gas-phase dissociative ionization e⁻ + Ga(acac) → Ga⁺ + acac + 2 e⁻, acac: acetylacetonato / B2GP-PLYP-D3(BJ)//ωB97X-D3(BJ) (remark: not checked against measurements) / thermochemical threshold energy at 0 K: 10.43 eV
(Al,Nb)-codoped HfO2 in the non-polar Pbcn phase, with Al on 6.25% and Nb on 6.25% of cation sites, unstressed, disorder represented by a single Hf28Al2Nb2O64 quasirandom cell / r²SCAN+rVV10 / effective coordination number of Al: 5.8 / mean bond length of Al: 1.953 Å / effective coordination number of Hf: 5.8 / mean bond length of Hf: 2.077 Å / effective coordination number of Nb: 5.6 / mean bond length of Nb: 1.981 Å
wurtzite-type Al0.75Sc0.25N with zinc substituted on 4.17% and zirconium on 4.17% of the cation sites, unstressed, disorder represented by a single Al32Sc12Zr2Zn2N48 quasirandom cell / PBEsol (remark: not checked against measurements) / lattice constant a: 3.256 Å / lattice constant c: 5.000 Å
interstitial Cl in amorphous In-Ga-Zn-O with an In:Ga:Zn atomic ratio of 10:1:1, site where it relaxes to chloride at q = -1, with Cl–In bonds of 2.48 and 2.51 Å, Fermi level at the CBM, referenced to ½Cl2 / HSE06 (relaxed in HSE06) (remark: a learned potential made the glass; not checked against measurements; one site in one model; includes a lasting rearrangement of the glass) / formation energy (charge -1): -0.92 eV
gaseous W(N2), name: (dinitrogen)tungsten / ωB97X-D3(BJ) (remark: a ground state's spin is unsure) / harmonic wavenumber (mode 1 of 4 in ascending order): 311 cm-1 / harmonic wavenumber (mode 2 of 4 in ascending order): 313 cm-1 / harmonic wavenumber (mode 3 of 4 in ascending order): 357 cm-1 / harmonic wavenumber (mode 4 of 4 in ascending order): 2143 cm-1
gas-phase dissociative ionization e⁻ + InCl2(SMe) → InCl2⁺ + SMe + 2 e⁻ / ωB97M-V//ωB97X-D3(BJ) (remark: not checked against measurements) / thermochemical threshold energy at 0 K: 10.89 eV
gas-phase reaction IrF5 + H2 → IrHF4 + HF / CCSD(T)//PBE0-D3(BJ) (remark: not checked against measurements; spin-orbit coupling is treated only roughly; a ground state's spin is unsure) / reaction enthalpy at 298 K: -179.6 kJ/mol
stack of MoSe2, MoSe2 and WSe2 (bottom to top) in AbA BaB CbC stacking, anion positions in capital letters, lowest plane first, strained to remove the lattice mismatch / r²SCAN+rVV10 (remark: not checked against measurements) / electron transfer upward from layer 1 to layer 2: -0.08 ×10¹² cm⁻² / electron transfer upward from layer 2 to layer 3: -2.45 ×10¹² cm⁻²
a free-standing (110) film of 7 cation layers cut from monoclinic (P21/c) ZrO2, bare / HSE06 on r²SCAN+rVV10 geometries (remark: this method missed its lab check; the k-mesh can miss a band edge) / ionisation energy (from the bulk band edge, face with the higher vacuum level): 6.83 eV / ionisation energy (from the bulk band edge, face with the lower vacuum level): 6.77 eV
amorphous indium gallium oxide with an atomic In:Ga ratio of 3:1, In atom (bonded to 5 O; 2.45 Å from the defect) at interstitial H (charge +1; as a hydroxyl; nearest metals In at 2.5 Å, In at 2.6 Å, In at 2.8 Å, In at 2.9 Å and In at 2.9 Å) / r2SCAN (remark: such values missed their lab check, which had only other elements; a learned potential made the glass) / quadrupole coupling C_Q of ¹¹⁵In: -263 MHz / field-gradient asymmetry η: 0.79
InN, In-site P (P(In)) / DD-RSH-CAM (remark: a further charge may be stable; this method missed its lab check) / highest stable charge: 2 e / lowest stable charge: 0.00 e
the reaction dmpd* → CH3C(CH)CHC(CH2)CH3* + H* on Ru(0001), dmpd: 2,4-dimethylpentadienyl / harmonic transition-state theory on RPBE//rev-vdW-DF2 / log10 of the forward rate constant in s⁻¹ (200 °C): 10.5 / log10 of the forward rate constant in s⁻¹ (300 °C): 11.0 / log10 of the forward rate constant in s⁻¹ (400 °C): 11.3 / log10 of the backward rate constant in s⁻¹ (300 °C, per site at unit coverages): 6.8
gaseous ZrF4(OMe2), name: (dimethyl ether)tetrafluorozirconium / ωB97M-V//ωB97X-D3(BJ) (remark: not checked against measurements) / vertical ionization energy: 11.66 eV / adiabatic ionization energy (the cation is in loosely held pieces): 10.32 eV
the reaction cyclo[CH(SiH)CHCHCHCH]* → cyclo[CH(Si)CHCHCHCH]* + H* on Si-terminated TaSi2(10-12) / RPBE//rev-vdW-DF2 (remark: not checked against measurements) / reaction energy (each species adsorbed separately): -0.21 eV
the aqueous cleavage of the B-N bond of B(OH)2-NHSiH3 (a cluster model of SiBN) by water, 3 further explicit waters, in pure water, associative path / B3LYP-D4/C-PCM (remark: this method missed its lab check) / Gibbs energy rise at 25 °C (between the two points that set ωB97M-V's barrier): 79.7 kJ/mol
gas-phase reaction BCl2(NEt2) → BCl(NEt2) + Cl / ωB97M-V//PBE0-D3(BJ) (remark: not checked against measurements) / bond dissociation enthalpy at 298 K: 514.0 kJ/mol / Gibbs energy of reaction at 298 K and 1 bar: 469 kJ/mol / Gibbs energy of reaction at 500 K and 1 bar: 438 kJ/mol / Gibbs energy of reaction at 700 K and 1 bar: 406 kJ/mol
bare Cu(111), ordered monolayer of the thiol C6HF5S (R-SH → RS* + ½ H2, R = pentafluorophenyl), 2.6 molecules per nm², 1 per cell / rev-vdW-DF2 (remark: this kind of calculation missed its lab check; without the metal adatoms that real thiolates bind; such tilts were far too large) / tilt of the tails from the surface normal: 51 degrees
pristine Si(001)(2×1), band of the symmetric N-H stretch of NH2 bonded to Si (one mode per cell) at the reacting site after the step NH3(g) → NH2* + H* (at the two atoms of one dimer (bare Si and bare Si)), simulation cell of 2.4 nm² / rev-vdW-DF2 (remark: not checked against measurements; the product may have lower forms) / infrared intensity (per cell, field normal to the surface): 4.5 km/mol
amorphous InGaZnO_x (In/Ga/Zn molar ratio 4/2/3), In atom (bonded to 5 O; 2.78 Å from the defect) at interstitial H (charge +1; as a hydroxyl; nearest metals Ga at 2.5 Å, In at 2.5 Å, In at 2.6 Å, Ga at 2.7 Å and In at 2.8 Å) / r2SCAN (remark: not checked against measurements; a learned potential made the glass; without the cell's charged background, about 0.2 eV higher per unit of positive charge; with the core hole its sign may differ) / initial-state In 1s binding-energy shift (relative to its element's mean in the defect-free film): 0.02 eV / initial-state In 1s binding-energy shift (relative to the same atom without the defect): 0.11 eV
alpha-quartz SiO2 in P3221, interstitial F (F(i)), lowest-energy configuration for each charge state / r2SCAN (remark: not checked against measurements) / transition level above valence band (0/-1): 1.31 eV / pressure coefficient of the transition level's height above the valence band (0/-1): 1 meV/GPa / pressure coefficient of the transition level's depth below the conduction band (0/-1): 93 meV/GPa
GaN, N-site As paired with N-site F (As(N)–F(N)), charge 0, atom: F with 3 Ga at 1.92 to 2.46 Å, part of the defect / PBEsol ΔSCF on r²SCAN geometries (remark: such values missed their lab check, which had only other elements) / core-level F 1s binding-energy shift (relative to F on N's site at charge +2): -1.67 eV
clean (-111)-oriented monoclinic HfO2 surface, C atom (bonded to 3 H and Al, and to Hf of the surface) of intact adsorbed AlMe2Cl, coverage 0.76 × 10¹⁴ cm⁻² / r²SCAN ΔSCF on r²SCAN+rVV10 geometries (remark: not checked against measurements) / core-level C 1s binding-energy shift (relative to C bonded to 3 H and Al in gaseous AlMe2Cl): -1.12 eV / initial-state part of the C 1s shift (relative to C bonded to 3 H and Al in gaseous AlMe2Cl): 0.19 eV / final-state (screening) part of the C 1s shift (relative to C bonded to 3 H and Al in gaseous AlMe2Cl): -1.31 eV
single gas-phase pair of neutral Mn atoms, head-on impact, CM-frame energies, lowest electronic state obtained / scalar-relativistic LDA (remark: not checked against measurements) / distance of closest approach (at 1000 eV): 0.509 Å / distance of closest approach (at 3000 eV): 0.3495 Å
InGaZnO4 in the amorphous phase, O atom (bonded to 1 In, 1 Ga and 2 Zn; 2.64 Å from the defect) at an O vacancy holding two H (charge 0; as two H on metals; the missing O was bonded to 1 Ga and 3 Zn; nearest metals Zn at 1.7 Å, Zn at 1.9 Å, Zn at 2.5 Å, Ga at 3.1 Å and In at 3.4 Å) / r2SCAN (remark: such values missed their lab check; a learned potential made the glass; the sign means little, as η is near 1) / quadrupole coupling C_Q of ¹⁷O: -1.91 MHz / field-gradient asymmetry η: 0.93